Si monovacancy in the vicinity of the Si₀.₇₅Ge₀.₂₅(001)/SiO₂ interface with Si₀.₇₅Ge₀.₂₅ biaxially strained to the Si lattice parameter, 0.6 Å into Si₀.₇₅Ge₀.₂₅ from interface no. 2, site having 2 O and 2 Si atoms as bonding partners by r²SCAN (remark: one site in one model; shallow levels aren't counted; includes a wider rearrangement of the stack) → defect charge q stable over the whole Si₀.₇₅Ge₀.₂₅ bandgap 0.00 e
O vacancy with added 2 F near the interface of HfO2/SiO2 on Si0.75Ge0.25(001) strained to Si, in amorphous SiO₂, 0.1 Å from interface 1, where SiO₂ meets the top (001) surface of Si₀.₇₅Ge₀.₂₅ by r²SCAN (remark: one site in one model; shallow levels aren't counted) → defect charge q stable over the whole Si₀.₇₅Ge₀.₂₅ bandgap 0.00 e